| crystal | symmetry | system | theory | remark | result |
|---|---|---|---|---|---|
| ordered In0.5Al0.5N | Pmn21, no. 31 | neutral In interstitial (In(i)), 32-atom supercell, referenced to the pure elements | RPBE | doubtful: it includes the strain energy of another functional's geometry | formation energy 8.22 eV |
| ordered InP0.5Sb0.5 | P3m1, no. 156 | - | r2SCAN meta-GGA | - | lattice constant a 4.391 Å; lattice constant c 7.259 Å |
| Pd4AgCuIn2 | Pm, no. 6 | - | AM05 | - | density of states within about 0.4 eV of the Fermi level 0.332 states/eV per atom |
| ordered PtSe0.25S1.75 | - | two-dimensional crystal | HSE06@PBE | - | calculated band gap 2.37 eV |
| BaFe2PAs | I4mm | (100) surface, 7.7 Å film | r2SCAN meta-GGA | doubtful | work function 3.79 eV |
| HfNbAl6 | C2/m, no. 12 | - | DFT (PBE) | - | volume 16.7 Å³ per atom |
| NaCoF4 | Cmmm, no. 65 | - | DFT (PBEsol) | doubtful | bulk modulus 54 GPa |
| (001) rock-salt ScSe surface | - | 13.5 Å thick layer | DFT (PBEsol) | - | work function 3.21 eV |